Simulation summary

HfCuPd3Zn [R3m, rhombohedral]
functional: hybrid DFT (HSE06)
D(E) averaged from about 0.2 eV below to about 0.2 eV above EF: 0.381 states/eV per atom

HfZrN2 [I41/amd]
functional: DFT-PBEsol
D(E) averaged from about 0.2 eV below to about 0.2 eV above EF: 0.300 states/eV per atom
modulus of rigidity (Hill average): 166.6 GPa
Young's modulus (Voigt–Reuss–Hill average): 416.5 GPa
C11: 620.3 GPa
C12: 103.9 GPa
C13: 110.5 GPa

Ti4NO [P2/m, monoclinic], keeping the Ti4CO lattice
functional: hybrid DFT (HSE06)
D(E) averaged from about 0.2 eV below to about 0.2 eV above EF: 0.282 states/eV per atom

V2IrC [R3m], +1% uniaxial strain along [11-20]
functional: r2SCAN+SOC
D(E) averaged from about 0.2 eV below to about 0.2 eV above EF: 0.497 states/eV per atom
avg. Fermi velocity vF: 3.133 10⁵ m/s

tin selenide [P3m1, trigonal]
functional: r2SCAN+rVV10
D(E) averaged from about 0.2 eV below to about 0.2 eV above EF: 0.042 states/eV per atom

Hf4RhPd [P4/mmm]
functional: DFT (LDA)
D(E) averaged from about 0.2 eV below to about 0.2 eV above EF: 0.690 states/eV per atom

Y2In [P63/mmc], +2.4% uniaxial strain along [1-100]
functional: DFT (r2SCAN)
D(E) averaged from about 0.2 eV below to about 0.2 eV above EF: 1.249 states/eV per atom
strain energy: 2.030 meV per atom
uniaxial stress σ (positive in tension): 0.977 GPa

OsTlOCl4 [C2/m, monoclinic], (100) biaxial strain, ε∥ = +3%, ε⊥ = 0
functional: DFT-PBEsol
D(E) averaged from about 0.2 eV below to about 0.2 eV above EF: 0.577 states/eV per atom

zinc diphosphide [P6_3/mmc, hexagonal], keeping the HgP2 lattice
functional: WC
D(E) averaged from about 0.2 eV below to about 0.2 eV above EF: 0.140 states/eV per atom

Ra2LaMoO6 [Fm-3m, cubic], -0.5% isotropic strain within the (001) plane
functional: DFT-PBEsol
D(E) averaged from about 0.2 eV below to about 0.2 eV above EF: 0.370 states/eV per atom
strain energy: 0.746 meV per atom
average in-plane stress (σxx + σyy)/2 (tensile > 0): -1.514 GPa

Sc4SbTe4 [C2/m, monoclinic]
functional: DFT (r2SCAN)
D(E) averaged from about 0.2 eV below to about 0.2 eV above EF: 0.349 states/eV per atom

Zr3S4Te2 [P-3m1, trigonal], +1% isotropic strain within the (0001) plane
functional: r2SCAN-L
D(E) averaged from about 0.2 eV below to about 0.2 eV above EF: 0.188 states/eV per atom